| crystal | symmetry | system | theory | atomic volume [Å3/atom] |
|---|---|---|---|---|
| monoclinic NbMoS₃ | P2₁/m | - | PET-OMAD-S (machine-learned potential) | 17 |
| GaAl2PAs2 | P3m1 | - | PET-OMAD-S (machine-learned potential) | 22 |
| monoclinic ordered Zr₀.₂₅Ti₀.₇₅O₂ | C2/m | +1% (001) biaxial strain | rigid-ion Morse (force field) | 11 |
| tetragonal ordered Cd₀.₂₅Mg₀.₇₅O | P-4m2 | - | PET-OMat-S (machine-learned potential) | 13 |